Computed values

With DFT (PBEsol), we obtain for KPt$_3$PbS$_2$ (R-3m) an energy of formation of -0.36 eV/atom. With r2SCAN+U, we obtain for FeOsO$_4$ (I4$_1$md) a net moment of 0.00 μB/atom. Calculations on SnNbF$_7$ (P2$_1$/m) with DFT (r2SCAN) yield a density of 4.61 g/cm³, an energy above competing phases of -25 meV/atom and a cohesive energy of 4.81 eV/atom. With DFT (r2SCAN), we obtain for Lu$_4$W$_3$Mo$_3$O$_{24}$ (P2$_1$2$_1$2) a net moment of 0.00 μB/atom. With DFT (PBE), we obtain for Sc$_4$CuAg$_3$ (Im-3m) a net moment of 0.00 μB/atom. Calculations on NaBiMgIrO$_6$ (P2$_1$) with DFT (r2SCAN) yield a largest atomic moment of 0.94 μB, a magnetisation of 0.00 T and a lead of parallel spins over the best other order of -127 meV per magnetic atom. With DFT (r2SCAN), we obtain for Cs$_2$LiScBr$_6$ (R-3m) a density of 4.05 g/cm³, an energy above competing phases of -11 meV/atom and a cohesive energy of 3.51 eV/atom. With DFT (PBEsol), we obtain for FePd$_2$Se$_2$ (Ibam) a net moment of 0.00 μB/atom. Calculations on Co$_3$Rh$_3$Ga$_2$B (P-62m) with DFT (r2SCAN) yield a volume of 12.1 Å³/atom. Calculations on Tl$_3$OI (R-3m) with hybrid DFT (HSE06) yield a calculated least direct gap of 1.57 eV. With hybrid DFT (HSE06), we obtain for yttrium iodide (R-3) a calculated band gap of 3.67 eV. With DFT (r2SCAN), we obtain for Li$_2$Zn$_3$O$_4$ (Pmn2$_1$) a volume of 10.7 Å³/atom. With DFT (PBE), we obtain for Be$_{13}$C$_5$N$_2$ (I-4m2) a net moment of 0.00 μB/atom. Calculations on KNiAlF$_6$ (C2/m) with r2SCAN+rVV10 yield a largest atomic moment of 1.72 μB, a magnetisation of 0.00 T and a lead of parallel spins over the best other order of -1 meV per magnetic atom. With DFT (r2SCAN), we obtain for Na$_{11}$Pt$_2$Au$_7$ (C2/m) a calculated band gap of 0.00 eV. Calculations on UHf$_2$ZrN$_4$ (P-3m1) with DFT (r2SCAN) yield a calculated band gap of 0.00 eV.